First-principles data

[rev-vdW-DF2//r²SCAN+rVV10] Si0.5Ge0.5(100)-(2×1), with one Cl on each dimer atom, after adsorbing 13.1 O per nm², removal of one surface atom as GeCl(g), 1.23 nm² cell (remark: not checked against measurements; a rebuilt layer, which a real surface needn't reach; an upper bound; one random arrangement of the alloy): minimum removal energy over the sites sampled, any ligands coming from the surface = 4.78 eV
[r²SCAN+rVV10] rearranged bare monoclinic HfO2(001) after adsorption of 8.5 HBr/nm², removal of one surface atom as HfBr4(g), surface unit cell of 1.05 nm² (remark: not checked against measurements; a rebuilt layer, which a real surface needn't reach; an upper bound): minimum removal energy over the sites sampled, any ligands coming from the surface = 2.08 eV
[rev-vdW-DF2//r²SCAN+rVV10] initially unpassivated InP(110) with hydrogen adsorbed to an areal density of 12.2 atoms/nm², removal of one surface atom as PH3(g), surface unit cell of 1.47 nm² (remark: not checked against measurements; a rebuilt layer, which a real surface needn't reach; an upper bound): minimum removal energy over the sites sampled, any ligands coming from the surface = 0.21 eV
[HSE06//r²SCAN+rVV10] Si(100)-(2×1), with one H on each dimer atom, after replacing 0.8 H per nm² by F, removal of one surface atom as SiF(g), 1.18 nm² cell (remark: not checked against measurements; an upper bound): minimum removal energy over the sites sampled, any ligands coming from the surface = 6.17 eV
[RPBE//r²SCAN+rVV10] initially clean, siloxane-terminated α-quartz SiO2(0001) surface after adsorption of 4.9 HBr molecules per nm², removal of one surface atom as H2O(g), surface unit cell of 1.44 nm² (remark: not checked against measurements; a rebuilt layer, which a real surface needn't reach; an upper bound): minimum removal energy over the sites sampled, any ligands coming from the surface = 0.27 eV
[rev-vdW-DF2//r²SCAN+rVV10] initially unpassivated RuAl(110) with iodine adsorbed to an areal density of 4.0 atoms/nm², removal of one surface atom as Ru(g), surface unit cell of 1.00 nm² (remark: not checked against measurements; an upper bound; r2SCAN+rVV10's magnetism here may be an artefact): minimum removal energy over the sites sampled, any ligands coming from the surface = 7.84 eV
[RPBE//r²SCAN+rVV10] 4H-SiC(0001), with one H on each top Si atom, after adsorbing 6.1 O per nm², removal of one surface atom as Si(g), surface unit cell of 0.98 nm² (remark: not checked against measurements; a rebuilt layer, which a real surface needn't reach; an upper bound; on the hexagonally stacked one of this polytype's two terraces; this coverage is unstable against its neighbours, or a lower structure was missed): minimum removal energy over the sites sampled, any ligands coming from the surface = 10.22 eV
[r²SCAN+rVV10] initially unpassivated NiAl(110) with oxygen adsorbed to an areal density of 4.3 atoms/nm², removal of one surface atom as Ni(g), surface unit cell of 0.92 nm² (remark: not checked against measurements; an upper bound): minimum removal energy over the sites sampled, any ligands coming from the surface = 5.51 eV
[r²SCAN+rVV10] initially bare Mo(110), after adsorbing 10.7 S per nm², removal of one surface atom as Mo(g), 0.84 nm² cell (remark: not checked against measurements; an upper bound): minimum removal energy over the sites sampled, any ligands coming from the surface = 5.88 eV
[rev-vdW-DF2//r²SCAN+rVV10] hydroxyl-terminated alpha-Al2O3 (0001) (15.3 bridging OH per nm²) at a HF coverage of 5.8 per nm², removal of one surface atom as H2O(g), surface unit cell of 1.37 nm² (remark: not checked against measurements; a rebuilt layer, which a real surface needn't reach; an upper bound): minimum removal energy over the sites sampled, any ligands coming from the surface = 0.78 eV
[r²SCAN+rVV10] Br-substituted bixbyite In2O3(111) (initially bare, 6.8 O nm⁻² replaced, 2 Br for each), removal of one surface atom as InBr3(g), surface unit cell of 1.78 nm² (remark: not checked against measurements; a rebuilt layer, which a real surface needn't reach; an upper bound): minimum removal energy over the sites sampled, any ligands coming from the surface = 1.12 eV
[rev-vdW-DF2//r²SCAN+rVV10] initially bare Cu(111), after adsorbing 4.6 F per nm², removal of one surface atom as CuF(g), 0.66 nm² cell (remark: not checked against measurements; an upper bound): minimum removal energy over the sites sampled, any ligands coming from the surface = 3.66 eV
[RPBE//r²SCAN+rVV10] O adsorbed on clean Ru(0001), coverage 5.3 nm⁻², removal of one surface atom as Ru(g), surface unit cell of 0.76 nm² (remark: not checked against measurements; an upper bound): minimum removal energy over the sites sampled, any ligands coming from the surface = 6.98 eV
[RPBE//r²SCAN+rVV10] initially clean diamond(100)-(2×1) with symmetric dimers after adsorption of 4.0 F atoms per nm², removal of one surface atom as CF(g), surface unit cell of 1.01 nm² (remark: not checked against measurements; an upper bound; its electronic state is in doubt; r2SCAN+rVV10's magnetism here may be an artefact): minimum removal energy over the sites sampled, any ligands coming from the surface = 7.68 eV
[r²SCAN+rVV10] initially bare Al(111), after adsorbing 4.8 Br per nm², removal of one surface atom as AlBr3(g), 0.83 nm² cell (remark: not checked against measurements; a rebuilt layer, which a real surface needn't reach; an upper bound): minimum removal energy over the sites sampled, any ligands coming from the surface = 1.34 eV
[HSE06//r²SCAN+rVV10] fluorinated monoclinic ZrO2(001) carrying 7.5 μ-F per nm², after 7.5 HF per nm² have adsorbed, removal of one surface atom as ZrF4(g), surface unit cell of 1.07 nm² (remark: not checked against measurements; a rebuilt layer, which a real surface needn't reach; an upper bound): minimum removal energy over the sites sampled, any ligands coming from the surface = 2.90 eV